| crystal | space group | case | functional | result |
|---|---|---|---|---|
| HP-LaPdSn | - | DFT-r2SCAN optimised crystal structure | LAK | ρλ along the a axis at constant λ 79.1 ×10⁻¹⁶ Ω m²; ρ₀λ product along c (constant mean free path approximation) 26.0 ×10⁻¹⁶ Ω m²; ρλ (constant λ, from direction-averaged σ) 47.1 ×10⁻¹⁶ Ω m² |
| Ga$_7$Pt$_3$ | Im-3m, #229 | DFT-r2SCAN optimised crystal structure | HSE | ρ₀λ product (constant mean free path approximation) 17.7 ×10⁻¹⁶ Ω m² |
| La$_5$Ru$_2$ | C2/c, #15 | r2SCAN-optimized geometry with lattice parameters b < c < a | r2SCAN + SOC | ρλ (constant λ, from direction-averaged σ) 31.2 ×10⁻¹⁶ Ω m² |
| NiAs-type CuSn | - | DFT-r2SCAN optimised crystal structure | r2SCAN + SOC | ρλ along the a axis at constant λ 8.81 ×10⁻¹⁶ Ω m²; ρ₀λ product along c (constant mean free path approximation) 10.3 ×10⁻¹⁶ Ω m²; ρλ (constant λ, from direction-averaged σ) 9.26 ×10⁻¹⁶ Ω m² |